Calculated properties

formula; space group; system; method; remark; result
LaRhH6; R-3m; -; LDA; -; electron effective mass 0.51 m0
Ni2CuSi; I4/mmm; -; r²SCAN; -; heat of formation -0.34 eV per atom
chalcopyrite AgGaSe2; -; uniaxial [110] strain of +0.8%; HSE; -; ⟨ε_⊥⟩ -0.277 %
Pb2SeTe; R-3m; -; GGA-PBEsol; without LO-TO splitting; highest optical phonon frequency at Γ 139 1/cm
La2AlGa; Pm; -; HSE03; -; calculated bandgap energy 0.00 eV
LaRhP; P-6m2; -; GGA-PBEsol; without LO-TO splitting; highest optical phonon frequency at Γ 318 1/cm
NiCuAl; Imm2; -; HSE; -; "DOS near E_F (about ±0.2 eV) 0.309 states/eV per atom; mean magnitude of the group velocity on the Fermi surface 8.735 10⁵ m/s"
RuPb2; I4/mcm; on the lattice of RuSn2; SevenNet-l3i5 (machine-learned potential); -; max. Γ phonon freq. (computed cell) 173.1 1/cm
Au3Cu5; Cmmm; (001) in-plane biaxial strain of -2.4%; EAM (force field); without LO-TO splitting; highest optical phonon frequency at Γ 236 1/cm
Ba3SrAg4Se6; Cm; (100) in-plane biaxial strain of -1.5%, no out-of-plane cell relaxation; HSE; -; min. optical phonon freq. at Γ (imag. as negative) 39.91 1/cm
KNaTa2O6; Fm-3m; (001) in-plane biaxial strain of -4.5%; r²SCAN; -; "strain-induced change in total energy 99.11 meV/atom; average in-plane stress (tensile positive) -30.94 GPa"
Zr5C2N3; P-6m2; -; HSE; -; DOS near E_F (about ±0.2 eV) 0.315 states/eV per atom
orthorhombic CuGeO3; Pmma; uniaxial [010] strain of -1.5%; r2SCAN+D3(BJ); not the ground state; "distance from oxygen to the furthest atom in its first coordination sphere 1.924 Å; ⟨ε_⊥⟩ 0.515 %"
CaNiCuSi2; I-4m2; -; SCAN; -; DOS near E_F (about ±0.2 eV) 0.465 states/eV per atom
Cs2PbClI5; I4mm; -; LDA; -; "DOS near E_F (about ±0.4 eV) 0.596 states/eV per atom; max. Γ phonon freq. (computed cell) 215.1 1/cm"
BaAuAgGe2; I-4m2; -; HSE; -; DOS near E_F (about ±0.2 eV) 0.316 states/eV per atom